{"compound": "Zr₂GeSiO₈", "space_group": "#82", "system": "neutral Ge-on-Zr antisite (site 2 of 2), simulation box of 24 atoms", "method": "PBE", "mean outward shift of the defect site's first shell of neighbours [Å]": -0.034, "largest shift of a host atom [Å]": 0.106}
{"compound": "Ge₇Si₃", "space_group": "#160", "system": "neutral Ge vacancy (site 1 of 7), simulation box of 40 atoms", "method": "PBE", "mean outward shift of the defect site's first shell of neighbours [Å]": -0.625, "largest shift of a host atom [Å]": 2.121}
{"compound": "Mg2SnGeO6", "space_group": "R3", "system": "neutral Mg vacancy (site 1 of 2), 40-atom cell", "method": "PBEsol", "mean outward shift of the defect site's first shell of neighbours [Å]": 0.141, "largest shift of a host atom [Å]": 0.269}
{"compound": "Ba2ZrTaO6", "space_group": "Fm-3m", "system": "neutral Ta vacancy, 40-atom cell", "method": "PBEsol", "mean outward shift of the defect site's first shell of neighbours [Å]": 0.144, "largest shift of a host atom [Å]": 0.228}
{"compound": "ZrPtSe₃Te", "space_group": "#156", "system": "neutral Pt vacancy, simulation box of 24 atoms", "method": "r2SCAN+D3(BJ)", "mean outward shift of the defect site's first shell of neighbours [Å]": -0.120, "largest shift of a host atom [Å]": 0.819}
{"compound": "TaNb₃O₈", "space_group": "#65", "system": "neutral Nb vacancy (site 2 of 2), simulation box of 24 atoms", "method": "r2SCAN", "mean outward shift of the defect site's first shell of neighbours [Å]": 0.155, "largest shift of a host atom [Å]": 0.301}
{"compound": "TaNbO₅", "space_group": "#6", "system": "neutral Ta vacancy, simulation box of 28 atoms", "method": "PBE", "mean outward shift of the defect site's first shell of neighbours [Å]": 0.133, "largest shift of a host atom [Å]": 0.589}
{"compound": "MgZn₃O₄", "space_group": "#121", "system": "neutral O vacancy, 32-atom supercell at +2.4% (001) epitaxial strain", "method": "PBEsol", "mean outward shift of the defect site's first shell of neighbours [Å]": -0.144, "largest shift of a host atom [Å]": 0.286}
{"compound": "LT-TiPtGe", "system": "neutral Pt-on-Ti antisite, simulation box of 24 atoms", "method": "PBE", "mean outward shift of the defect site's first shell of neighbours [Å]": 0.045, "largest shift of a host atom [Å]": 0.045}
{"compound": "paraelectric SbSI", "system": "neutral Sb-on-S antisite, simulation box of 24 atoms", "method": "r2SCAN+D3(BJ)", "mean outward shift of the defect site's first shell of neighbours [Å]": 0.081, "largest shift of a host atom [Å]": 0.224}
{"compound": "Pb2HfTiO6", "space_group": "Pmm2", "system": "neutral O vacancy (next to 1 Hf and 1 Ti), 40-atom cell", "method": "PBEsol", "mean outward shift of the defect site's first shell of neighbours [Å]": 0.117, "largest shift of a host atom [Å]": 0.209}
{"compound": "Zn₄SeTe₃", "space_group": "#115", "system": "neutral Se vacancy, simulation box of 32 atoms", "method": "PBEsol", "mean outward shift of the defect site's first shell of neighbours [Å]": 0.004, "largest shift of a host atom [Å]": 0.766}
{"compound": "W₂Mo₂SeS₇", "space_group": "#8", "system": "neutral S vacancy (site 4 of 7), simulation box of 24 atoms", "method": "PBE+D3(BJ)", "mean outward shift of the defect site's first shell of neighbours [Å]": -0.048, "largest shift of a host atom [Å]": 0.058}
{"compound": "Mg₂SiO₄", "space_group": "#55", "system": "neutral Si vacancy, simulation box of 28 atoms", "method": "PBEsol", "mean outward shift of the defect site's first shell of neighbours [Å]": 0.251, "largest shift of a host atom [Å]": 0.296}
{"compound": "CdZnP₂S₆", "space_group": "#5", "system": "neutral P-on-S antisite (site 2 of 3), simulation box of 30 atoms", "method": "PBE+D3(BJ)", "mean outward shift of the defect site's first shell of neighbours [Å]": -0.039, "largest shift of a host atom [Å]": 0.126}
{"compound": "NaLiNb₂O₆", "space_group": "#146", "system": "neutral O vacancy (4-fold site), simulation box of 40 atoms", "method": "PBEsol", "mean outward shift of the defect site's first shell of neighbours [Å]": 0.033, "largest shift of a host atom [Å]": 0.150}